DFT results

PET-OMat-S (machine-learned potential) predicts that GaAl6P4As3 (#160) (+2% biaxial strain parallel to (11-20), zero out-of-plane strain) has an energy relative to the unstrained cell of 9.399 meV/atom and a mean in-plane stress, positive in tension of 3.320 GPa. LDA predicts that Ge3SeTe2 (#156) (under biaxial strain of +1.2% in the (0001) plane) has an energy relative to the unstrained cell of 2.434 meV/atom and a mean in-plane stress, positive in tension of 1.309 GPa. PET-MAD-S 1.6 (machine-learned potential) gives LuCu4In intermetallic (#216) (under biaxial strain of +3.6% in the (001) plane) an energy relative to the unstrained cell of 19.06 meV/atom and a mean in-plane stress, positive in tension of 5.475 GPa. r2SCAN predicts that Na2H2ClF3 (#6) (+4.5% biaxial strain parallel to (001), zero out-of-plane strain) has an energy relative to the unstrained cell of 8.467 meV/atom and a mean in-plane stress, positive in tension of 1.929 GPa. PET-OMAD-S (machine-learned potential) gives ferroelectric orthorhombic hafnium oxide ([100] axis strained by +1%, remaining dimensions unchanged) an energy relative to the unstrained cell of 1.257 meV/atom and a uniaxial stress, positive in tension of 3.651 GPa. PET-MAD-S 1.6 (machine-learned potential) gives radium zirconium tin oxide (Ra2ZrSnO6) (#225) (+2% biaxial strain parallel to (001), zero out-of-plane strain) an energy relative to the unstrained cell of 12.55 meV/atom and a mean in-plane stress, positive in tension of 6.358 GPa. PBEsol gives magnesium selenide (MgSe) (#136) (+1.6% biaxial strain parallel to (100), zero out-of-plane strain) an energy relative to the unstrained cell of 4.129 meV/atom and a mean in-plane stress, positive in tension of 1.528 GPa. optB88-vdW predicts that ordered Al0.75In0.25Se (#221) (uniaxially strained by +1.6% along [110]) has an energy relative to the unstrained cell of 0.983 meV/atom and a uniaxial stress, positive in tension of 0.728 GPa. r2SCAN gives gallium aluminum phosphide (Ga2AlP3) (#119) (under biaxial strain of +0.75% in the (001) plane) an energy relative to the unstrained cell of 0.913 meV/atom and a mean in-plane stress, positive in tension of 1.040 GPa. rVV10 predicts that tellurium disulfide (TeS2) (#166) (under biaxial strain of -2% in the (0001) plane) has an energy relative to the unstrained cell of 6.678 meV/atom and a mean in-plane stress, positive in tension of -2.145 GPa. PET-MAD-S 1.6+D3(BJ) (machine-learned potential) predicts that strontium bismuth oxide (SrBi2O4) (#12) (uniaxially strained by -1% along [001]) has an energy relative to the unstrained cell of 0.141 meV/atom and a uniaxial stress, positive in tension of -0.241 GPa. PBEsol predicts that ordered Sn0.25Ge0.625Si0.125 (#156) (uniaxially strained by +1.5% along [0001]) has an energy relative to the unstrained cell of 2.203 meV/atom and a uniaxial stress, positive in tension of 1.849 GPa. SevenNet-0+D3(BJ) (machine-learned potential) gives Li2H4O2BrI (#25) (uniaxially strained by +0.5% along [001]) an energy relative to the unstrained cell of 0.034 meV/atom and a uniaxial stress, positive in tension of 0.160 GPa. PET-MAD-S 1.6 (machine-learned potential) gives scheelite-type calcium tungstate (strained +0.75% in shear between [001] and [110]) an energy relative to the unstrained cell of 0.084 meV/atom and a shear stress of 0.270 GPa. PBEsol gives ordered Sn0.25Si0.75 (#164) (uniaxially strained by +4.5% along [0001]) an energy relative to the unstrained cell of 21.29 meV/atom and a uniaxial stress, positive in tension of 6.418 GPa. SCAN+rVV10 gives La3Ga2 intermetallic (#139) (under biaxial strain of +3% in the (001) plane) (remark: doubtful) an energy relative to the unstrained cell of 5.727 meV/atom. PBEsol gives SrAlGaB2O7 (#146) (under biaxial strain of +3% in the (0001) plane) an energy relative to the unstrained cell of 14.03 meV/atom and a mean in-plane stress, positive in tension of 5.258 GPa. MACE-MPA-0 (machine-learned potential) predicts that Ti4PAsBiSb (#10) (under biaxial strain of -1.5% in the (001) plane) has an energy relative to the unstrained cell of 3.501 meV/atom and a mean in-plane stress, positive in tension of -2.002 GPa. PBEsol gives indium aluminum arsenide (In5AlAs6) (#156) (uniaxially strained by -2.25% along [1-100]) an energy relative to the unstrained cell of 2.982 meV/atom and a uniaxial stress, positive in tension of -1.604 GPa. PBEsol predicts that CoSb2-type iridium pernitride (uniaxially strained by +1.5% along [100]) has an energy relative to the unstrained cell of 4.512 meV/atom and a uniaxial stress, positive in tension of 10.53 GPa. r2SCAN predicts that cubic boron arsenide (uniaxially strained by +0.8% along [110]) has an energy relative to the unstrained cell of 0.837 meV/atom and a uniaxial stress, positive in tension of 2.503 GPa. LDA gives Zn2HgSe2Te (#8) (strained +0.75% in shear between [100] and [010]) an energy relative to the unstrained cell of 0.080 meV/atom and a shear stress of 0.147 GPa. rigid-ion Morse (force field) gives SrCu2O2 (I41/amd) (-1% uniaxial strain along [001]) (remark: doubtful: it relaxed to a cell whose proportions differ from the given one's by over 8%) an energy relative to the unstrained cell of 0.705 meV/atom and a uniaxial stress, positive in tension of -1.671 GPa. vdW-DF3-opt1 gives YScIn2N4 (P4mm) (+1% biaxial strain in the (001) plane) an energy relative to the unstrained cell of 2.099 meV/atom and a mean in-plane stress, positive in tension of 2.744 GPa. PBEsol gives chalcopyrite ZnSiSb2 (+1% biaxial strain parallel to (100), zero out-of-plane strain) an energy relative to the unstrained cell of 2.110 meV/atom and a mean in-plane stress, positive in tension of 1.222 GPa. rVV10 gives tin sesquioxide (Sn2O3) (#12) (under biaxial strain of -2% in the (001) plane) an energy relative to the unstrained cell of 4.873 meV/atom and a mean in-plane stress, positive in tension of -2.518 GPa. PBEsol predicts that rutile tin dioxide (#136) (+3.6% biaxial strain parallel to (110), zero out-of-plane strain) has an energy relative to the unstrained cell of 47.26 meV/atom and a mean in-plane stress, positive in tension of 15.71 GPa. PBEsol predicts that CsH2I (#59) (+2.4% biaxial strain parallel to (001), zero out-of-plane strain) has an energy relative to the unstrained cell of 2.109 meV/atom and a mean in-plane stress, positive in tension of 0.438 GPa. PBEsol gives indium aluminum oxide (InAlO3) (#160) (uniaxially strained by +1% along [11-20]) an energy relative to the unstrained cell of 0.637 meV/atom and a uniaxial stress, positive in tension of 1.988 GPa. PET-OMat-S (machine-learned potential) predicts that molybdenum ruthenium iridium oxide (MoRuIrO6) (#156) (under biaxial strain of -0.5% in the (0001) plane) has an energy relative to the unstrained cell of 0.651 meV/atom and a mean in-plane stress, positive in tension of -2.090 GPa. MACE-MPA-0 (machine-learned potential) predicts that TiGeSi2O8 (Immm) (-0.8% biaxial strain in the (001) plane) has an energy relative to the unstrained cell of 2.685 meV/atom and a mean in-plane stress, positive in tension of -6.041 GPa. PET-OMat-S+D3(BJ) (machine-learned potential) gives ordered Mg0.8Zn0.2O (#139) (+2.4% biaxial strain parallel to (001), zero out-of-plane strain) an energy relative to the unstrained cell of 12.25 meV/atom and a mean in-plane stress, positive in tension of 8.012 GPa.